First-principles data

W segregated to the coincidence interface between Rh(111) and TiN(001), most favorable segregation site, 1 solute per 1.00 nm², supercell with 16:11 surface cells, rotation angle 4.3°, in-plane strains in TiN of 2.4% and -0.8%; r²SCAN (remark: an idealized interface, with no sites tried inside the TiN); distance from the W solute to the nearest Rh atom: 2.61 Å; Bader charge of the tungsten solute: 1.18 e; Hirshfeld spin moment of the W solute: 0.00 μ_B; site volume of the W solute from Voronoi tessellation: 13.8 Å3